DFT results

formula  space group  system  theory  volume [Å^3/atom]
ScBiS3  #161  -0.8% axial strain in the [1-100] direction  r2SCANh  24